Calculated properties

With HSE06, we obtain for rhombohedral In2AlB2N5 (R3m, No. 160) a computed smallest direct gap of 1.772 eV.
With r²SCAN, we obtain for tetragonal RuPtAl2 (P4/mmm, No. 123) a reflectance (589 nm) of 48.36 %, a refractive index n (λ = 589 nm) of 3.318, an optical extinction coefficient at a wavelength of 589 nm of 2.656 and a refractive index n (λ = 193 nm) of 2.254.